Calculated properties

| crystal | system | method | remark | ⁷¹Ga C_Q [MHz] | quadrupole asymmetry parameter η |
|---|---|---|---|---|---|
| amorphous InGaZnO4 | Ga atom (bonded to 4 O; 3.77 Å from the defect) at interstitial H (charge -1; as H on metal; nearest metals Zn at 1.6 Å, In at 2.0 Å, Zn at 2.5 Å, Zn at 2.5 Å and Ga at 3.0 Å) | DFT-r2SCAN | such values missed their lab check; a learned potential made the glass; usually not the lowest form at this charge | 19.3 | 0.82 |